Computed values

NaYCoWO6 [P21], neutral Y-on-W antisite, 40-atom cell, from the pure elements by r²SCAN+rVV10 (remark: doubtful: it includes the strain energy of another functional's geometry) -> formation energy -0.20 eV